Within B3LYP-D4/C-PCM with no outer waters, [Ni(C₄H₄O₄)(H₂O)₅] in aqueous solution (octahedral, triplet, ligand bound by 1 carboxyl O; ligand, in any protonation state: succinate) is found to have a Ni–O(carboxyl) bond length of 2.040 Å, a shortest Ni–OH2 bond length of 2.089 Å and a longest Ni–O(H2O) bond of 2.109 Å.
the monocation [Ni(C₇H₅O₂)(H₂O)₅]⁺ in water solution (octahedral, triplet, ligand bound by 1 carboxyl O; ligand, in any protonation state: benzoate) was studied in B3LYP-D4/C-PCM with no outer waters, where its Ni–O(carboxyl) bond length equals 2.029 Å, its shortest Ni–OH2 bond length equals 2.077 Å and its longest Ni–O(H2O) bond equals 2.107 Å.